DFT results

compound  symmetry  case  method  remark  Seebeck coefficient at 600 K and a carrier concentration of 1e+18 cm⁻³ [μV K⁻¹]  Seebeck coefficient at 600 K and a carrier concentration of 1e+19 cm⁻³ [μV K⁻¹]  Seebeck coefficient at 600 K and a carrier concentration of 1e+20 cm⁻³ [μV K⁻¹]  Seebeck coefficient at 600 K and a carrier concentration of 1e+21 cm⁻³ [μV K⁻¹]
Bi4O4Se3  Amm2  free carriers (electrons)  HSE06+SOC  -  -552  -371  -188  -65
CaGeF6  Fm-3m  mobile holes (h⁺)  r²SCAN+SOC  The holes are so heavy that they may hop rather than move in bands, which the calculation assumes  887  688  490  291
lanthanum indium sulfide (LaInS3)  Pnma  free carriers (electrons)  r²SCAN+SOC  -  -588  -391  -201  -42
InSiTe  R-3m  free carriers (electrons)  r²SCAN+SOC  The undoped crystal's own electrons and holes change the coefficient by 10 μV/K or more up to 10¹⁸ per cm³ at 600 K and up to 10¹⁹ at 900 K, and the second set's often at heavier doping and lower temperature too. Those values hang on the gap, and on giving electrons and holes the same relaxation time. r2SCAN usually makes a gap too narrow. HSE06 gives these bands a gap of 0.78 eV  -501  -336  -188  -67
BaBiO(AsO4)  P-1  free carriers (electrons)  r²SCAN+SOC  -  -682  -484  -290  -112
CaWO4  I41/a  electrons  r²SCAN+SOC  -  -777  -579  -382  -195
C10H8AgN3O2  P2/c  mobile holes (h⁺)  HSE06+SOC  -  736  538  340  140
strontium phosphide (Sr3P4)  Fdd2  mobile holes (h⁺)  r²SCAN+SOC  The undoped crystal's own electrons and holes change the coefficient by 10 μV/K or more up to 10¹⁸ per cm³ at 900 K, and the second set's often at heavier doping and lower temperature too. Those values hang on the gap, and on giving electrons and holes the same relaxation time. r2SCAN usually makes a gap too narrow. HSE06 gives these bands a gap of 1.49 eV  743  545  346  147
Li7NbO6  R3  holes  HSE06+SOC  -  748  550  356  187
SnNb2O6  R3  electrons  r²SCAN+SOC  The electrons are so heavy that they may hop rather than move in bands, which the calculation assumes  -752  -554  -354  -143
BaZn(BO3)F  P-6  holes  r²SCAN+SOC  -  813  615  418  231
iridium germanide (Ir3Ge7)  Im-3m  mobile holes (h⁺)  r²SCAN+SOC  The undoped crystal's own electrons and holes change the coefficient by 10 μV/K or more up to 10²¹ per cm³ at 300 K, up to 10²¹ at 600 K and up to 10²¹ at 900 K, and the second set's often at heavier doping and lower temperature too. Those values hang on the overlap, and on giving electrons and holes the same relaxation time. HSE06 gives these bands no gap  43  43  46  39